DFT results

Formula  Functional  Remark  Reaction energy for separately adsorbed reactants and products [eV]
loss of one H atom from adsorbed CH2OH to the surface, forming CHOH* and H*, on Si-terminated Mo5Si3(110)  RPBE//rev-vdW-DF2  not checked against measurements  0.09